[r2SCAN+U, averaged at 300 K] MnCoPb2O6 [R3, No. 146]: mean hole effective mass m_h* = 2.62 m_0
[r2SCAN+rVV10, without spin-orbit coupling, averaged at 300 K, over all directions] ZrSnSi2Se6 [P312]: mean hole effective mass m_h* = 0.74 m_0
[r2SCAN, averaged at 300 K, over all directions] Ca2OCl2 [P2_1/c, No. 14]: mean hole effective mass m_h* = 6.36 m_0
[r2SCAN, averaged at 300 K, over all directions] MgSr2H4F2 [I4/mmm, No. 139]: mean hole effective mass m_h* = 0.95 m_0
[r2SCAN+rVV10, averaged at 300 K] Al2AgNaO4 [P2_1, No. 4]: mean hole effective mass m_h* = 5.44 m_0
[r2SCAN+rVV10, averaged at 300 K] InZn2OF5 [P2_1, No. 4]: mean hole effective mass m_h* = 5.01 m_0
[r2SCAN+rVV10, averaged at 300 K] ZnB2S4 [I-4]: mean hole effective mass m_h* = 1.04 m_0
[r2SCAN+rVV10, without spin-orbit coupling, averaged at 300 K, over all directions] PtS2 [Fd-3m, No. 227]: mean hole effective mass m_h* = 2.03 m_0
[r2SCAN, without spin-orbit coupling, averaged at 300 K, over all directions] SnZr2PbSe6 [R-3, No. 148]: mean hole effective mass m_h* = 1.04 m_0
[r2SCAN, averaged at 300 K, over all directions] Ag2SrGeS4 [I-42m, No. 121]: mean hole effective mass m_h* = 0.49 m_0
[r2SCAN+rVV10, averaged at 300 K] HfS3 [P2_1/m, No. 11]: mean hole effective mass m_h* = 0.86 m_0
[r2SCAN, averaged at 300 K, over all directions] SrBr2 [Pbca]: mean hole effective mass m_h* = 7.06 m_0
[r2SCAN, averaged at 300 K, over all directions] In2ZnSiN4 [Pc, No. 7]: mean hole effective mass m_h* = 1.22 m_0
[r2SCAN+rVV10, without spin-orbit coupling, averaged at 300 K, over all directions] 1T-HfSe2: mean hole effective mass m_h* = 0.51 m_0
[r2SCAN, without spin-orbit coupling, averaged at 300 K, over all directions] PbS [P4/ncc, No. 130]: mean hole effective mass m_h* = 0.41 m_0; vs experimental value: PbS (Fm-3m): hole mass = 0.1 m_e (approximate)
[r2SCAN, averaged at 300 K, over all directions] Ca2OBr2 [Pnma, No. 62]: mean hole effective mass m_h* = 4.81 m_0
[r2SCAN, averaged at 300 K, over all directions] K2HfSi3O9·H2O [P212121]: mean hole effective mass m_h* = 9.34 m_0
[r2SCAN, without spin-orbit coupling, averaged at 300 K] Sr6YAlB6O18 [R-3, No. 148]: mean hole effective mass m_h* = 18.21 m_0
[r2SCAN, averaged at 300 K, over all directions] K2SnSi3O9·H2O [P2_1/c, No. 14]: mean hole effective mass m_h* = 8.03 m_0
[r2SCAN+rVV10, averaged at 300 K] InZnCdOF5 [Pca2_1, No. 29]: mean hole effective mass m_h* = 1.69 m_0
[r2SCAN, averaged at 300 K, over all directions] AlCd2AgS4 [I-42m, No. 121]: mean hole effective mass m_h* = 2.17 m_0
[r2SCAN, averaged at 300 K, over all directions] NH4AlGeO4 [Pna2_1, No. 33]: mean hole effective mass m_h* = 7.25 m_0
[r2SCAN+rVV10, without spin-orbit coupling, averaged at 300 K, over all directions] Hf4GeSe9 [R-3m, No. 166]: mean hole effective mass m_h* = 1.15 m_0
[r2SCAN, averaged at 300 K, over all directions] SiO2 [P2_12_12_1, No. 19]: mean hole effective mass m_h* = 5.45 m_0
[r2SCAN, averaged at 300 K, over all directions] MgZn7O8 [F-43m]: mean hole effective mass m_h* = 1.71 m_0
[r2SCAN, averaged at 300 K, over all directions] Ca4CdO5 [I4/m]: mean hole effective mass m_h* = 2.01 m_0
[r2SCAN, averaged at 300 K, over all directions] HfMg4N4 [P-1, No. 2]: mean hole effective mass m_h* = 3.13 m_0
[r2SCAN, without spin-orbit coupling, averaged at 300 K] BiSbS3 [C2/m, No. 12]: mean hole effective mass m_h* = 1.47 m_0
[r2SCAN, averaged at 300 K, over all directions] BaAg2GeS4 [I-42m]: mean hole effective mass m_h* = 0.59 m_0
[r2SCAN+rVV10, averaged at 300 K] HfBi2O4S [P2_1/c, No. 14]: mean hole effective mass m_h* = 1.27 m_0
[r2SCAN+rVV10, without spin-orbit coupling, averaged at 300 K, over all directions] ScSnSe3 [P-31m]: mean hole effective mass m_h* = 1.00 m_0